r²SCAN+rVV10 run on clean copper (111) surface, reaction HfCl4 → HfCl3* + Cl* at a full inhibitor layer of benzoic acid (bound by PhCOOH → C7H5O2* + ½ H2; 5.4 per nm²), less one molecule per cell,, slab cell with a surface area of 1.48 nm² (remark: the inhibitors move aside, over an unknown barrier) finished: reacting Hf-Cl distance at the transition state = 3.16 Å, reacting Hf-Cu distance at the transition state = 2.89 Å, reacting Cl-Cu distance at the transition state = 2.40 Å
r²SCAN+rVV10 run on bare Ru(0001), reaction HfCl4 → HfCl3* + Cl* at a full inhibitor layer of (dimethylamino)dimethyl(3,3,3-trifluoropropyl)silane (bound by SiMe2(C2H4CF3)(NMe2) → SiC7H15NF3* + ½ H2; 1.9 per nm²), less one molecule per cell,, 1.57 nm² cell (remark: an unconfirmed saddle; the inhibitors move aside, over an unknown barrier) finished: reacting Hf-Cl distance at the transition state = 4.08 Å, reacting Hf-Ru distance at the transition state = 2.51 Å, reacting Cl-Ru distance at the transition state = 2.44 Å
r²SCAN+rVV10 run on bare TaN(100), cubic phase, distorted, reaction HfCl4 → HfCl3* + Cl* at a full inhibitor layer of (dimethylamino)trimethylsilane (bound by SiMe3(NMe2) → SiC5H14N* + ½ H2; 1.9 per nm²), less one molecule per cell,, slab cell with a surface area of 1.54 nm² (remark: its electronic state is in doubt; the ideal slab's distortion is peculiar to this cell) finished: reacting Hf-Cl distance at the transition state = 3.33 Å, reacting Hf-N distance at the transition state = 1.94 Å, reacting Cl-Ta distance at the transition state = 3.01 Å